Computed values

r2SCAN+U run on CaCoO₃ in #14 finished: density = 4.56 g/cm³, energy above competing phases = 82 meV/atom
r2SCAN meta-GGA run on LiAlVN3 in Cc finished: magnetic moment = 0.00 μB per atom